formula  space group  theory  density of states within about 0.2 eV of the Fermi level [states/eV per atom]  spin polarisation near the Fermi level [%]  largest spin moment on one atom [μB]
monoclinic MnVB6  Cm  DFT-PBEsol  0.299  0.28  0.720